monoclinic InHf2SbO8 (C2/m, No. 12) was studied in DFT-r2SCAN, where its formation energy equals -2.74 eV per atom. a surface with F–Si(O)(O)–O–Si–CH3 dimers at an applied strain of +0.5% was studied in VASP (PBE, initial state), where its O 1s shift equals -0.34 eV and its Si 2p shift of the right atom equals 0.36 eV. trigonal Ba4RhPt3 (P-3m1, No. 164) was studied in DFT-r2SCAN, where its magnetic moment equals 0.00 μB per atom. Within r²SCAN with spin-orbit coupling, tetragonal Li2OsO5 (I4mm, No. 107) is found to have an overall share of the conduction edge's spins on one axis in r2SCAN of 50 % and a valley splitting of the valence edge in r2SCAN of 0.000 meV. GaN: GaN with 1 C and 1 Mg added, and 2 Ga and 1 N removed, in charge state −2, structure 29b63a was studied in DFT-r2SCAN, where its energy from the start equals -0.78 eV. Within DFT-PBE, Lu2Os (I4/mmm) is found to have a volume of 23.4 Å³ per atom. Within vdW-DF3-opt2, BiICl2 (C2/m) is found to have a density of 4.86 g/cm³. The (10-10) surface of Ni2Ga2Ge (P-3m1) (no spin) was studied in DFT-r2SCAN, where its surface energy equals 1.13 J/m². The (10-14) surface of Bi2ThO4S (R-3m) (against: water) was studied in band alignment (HSE06, as a correction to r²SCAN+rVV10), where its margin for making hydrogen at pH 7 by HSE06 equals 1.36 eV, its margin for making oxygen at pH 7 by HSE06 equals 0.46 eV and its limiting margin for splitting neutral water by HSE06 equals 0.46 eV. Cs2CdO2 (I4/mmm) was studied in DFT-r2SCAN, where its electronic permittivity by r2SCAN equals 3.25. Within DFT-r2SCAN, monoclinic MgWO4·H2O (C2/c, No. 15) is found to have a volume of 12.1 Å³ per atom. The (100) facet of tetragonal Li2BaI4 (P4/nbm, No. 125) was studied in r²SCAN+rVV10, where its surface energy equals 0.23 J/m².